First-principles data

* NaMgCo6Si4 (Imm2, no. 44): GGA-PBE E_form -0.3 eV per atom
* ordered Ge0.25Si0.75 (P-4m2, no. 115), biaxially strained by +1% in the (100) plane: GGA-PBEsol volume per atom 21 Å^3/atom
* Hf2ZrNbN4 (Pmm2, no. 25): GGA-PBE D_calc 10.71 g/cm^3, average distance from each atom to its closest neighbor 2.234 Å, cell parameter a 3.193 Å, b 4.525 Å, lattice parameter c 6.410 Å, average Nb-site bond length (6 nearest neighbors) 2.283 Å
* KGdIr2Se6 (P4/mmm, no. 123): revPBE+U density of states within about 0.2 eV of the Fermi energy 0.768 states/eV per atom, spin polarisation near the Fermi level -2.11 %
* Be2Mn (P63/mmc, no. 194): PET-OMat-S (machine-learned potential) E_form -0.3 eV per atom
* Au: PBEsol+D3(BJ) density of states within about 0.2 eV of the Fermi energy 0.279 states/eV per atom, average electron speed at the Fermi level 13.51 10⁵ m/s
* Ba2PSbO6 (Fm-3m, no. 225): MACE-MPA-0 (machine-learned potential) B_0 129 GPa
* ordered Hf0.375Zr0.625N (P-6m2, no. 187), P-6m2 ordering, 12% unlike pairs: GGA-PBEsol density of states within about 0.4 eV of the Fermi energy 0.258 states/eV per atom
* Ti2Ge2TeO (P4mm): r²SCAN calculated band gap 0.0 eV
* Cd2SeTe (R-3m): PET-MAD-S 1.6 (machine-learned potential) volume per atom 26 Å^3/atom
* Sr3NbHf2O9 (P4/mmm, no. 123): SevenNet-l3i5 (machine-learned potential) c44 59.62 GPa, polycrystalline Poisson's ratio ν (Hill average) 0.291, v_L (polycrystal) 6.365 km s⁻¹, polycrystalline shear wave velocity 3.456 km s⁻¹, θ_D^el 475.8 K
* Fe3AlH (Pm-3m), spins ferromagnetic: SCAN net magnetic moment μ 1.4 μ_B/atom
* CdZn5O6 (P3m1, no. 156), at a pressure of 8 GPa: PET-OMat-S (machine-learned potential) volume per atom 12 Å^3/atom
* IrMoO5 (Amm2, no. 38), biaxially strained by +4.5% in the (001) plane: r²SCAN density of states within about 0.2 eV of the Fermi energy 0.326 states/eV per atom
* HfTi3N4 (Cmmm), +2% biaxial strain in the (001) plane: PET-OMAD-S (machine-learned potential) ΔE vs. the undeformed cell 11.85 meV per atom, average of the two in-plane principal stresses (tension taken as positive) 9.531 GPa
* trigonal Se: PET-MAD-S 1.6 (machine-learned potential) lowest optical phonon frequency at Γ (imaginary shown as negative) 73.16 cm⁻¹
* PtZrSSe3, sheet, -1.5% biaxial strain in its plane: HSE06@PBE calculated minimum direct band gap 1.628 eV
* TaNbO5 (P2/m, no. 10): HSE06@PBE calculated minimum direct band gap 4.238 eV
* MoGeSi (I4mm, no. 107): MACE-MPA-0 (machine-learned potential) G_H 143.7 GPa, Young's modulus (Voigt–Reuss–Hill average) 344.1 GPa, c11 381.8 GPa, c12 116.4 GPa, c13 84.61 GPa, c33 372.1 GPa
* InGa2AlO6 (Cm, no. 8), +1.5% biaxial strain in (001), no Poisson relaxation: HSE06@PBE calculated minimum direct band gap 3.937 eV
* BTaC2 (R3m, no. 160): MACE-MPA-0 (machine-learned potential) (remark: doubtful: it relaxed to a cell whose proportions differ from the given one's by over 8%) lowest optical phonon frequency at Γ (imaginary shown as negative) -90.44 cm⁻¹
* alpha-cristobalite GeO2 (P41212): RPBE G_H 22.58 GPa, Young's modulus (Voigt–Reuss–Hill average) 51.89 GPa, c11 47.67 GPa, c12 8.59 GPa, c13 16.35 GPa, c33 44.06 GPa; vs experimental value: GeO2 (amorphous, vitreous): shear modulus 18.9 GPa (77 K), Young's modulus 45 GPa (77 K)
* Na3OCl (Pm-3m): GW (G0W0 from PBE) calculated minimum direct band gap 4.361 eV
* Be3CdS3Se (R3m, no. 160): GGA-PBEsol (remark: doubtful) ε_s 9